First-principles data

We ran HSE03 on a thin film exposing the (010) face of Sc3Sb2Te (~12 Å slab cut parallel to {110} of the cubic parent structure, with Nb occupying the outermost Sb sites) and found that its DOS within ~0.2 eV of E_F is 0.956 states/eV per atom.